WC gives Se (Pm-3m) (at p = 1.5 GPa) a density of states within about 0.2 eV of the Fermi energy of 0.471 states/eV per atom and an average band velocity magnitude at E_F of 16.65 10⁵ m/s.
PBE0 gives PbHg3Te4 (I-42m) a volume per atom of 38.4 Å³/atom.
PET-OMat-S (machine-learned potential) gives Pd2Al3 (P63/mmc) a volume per atom of 17.4 Å³/atom.
PET-MAD-S 1.6 (machine-learned potential) gives Cs1 F1 I1 (I4/mmm) a minimum optical phonon frequency ω_min at the Γ point (imaginary modes negative) of 24.72 cm^-1.